DFT results

According to DFT-r2SCAN, tetragonal VIr has a min. optical phonon freq. at Γ (imag. as negative) of 175.7 cm^-1.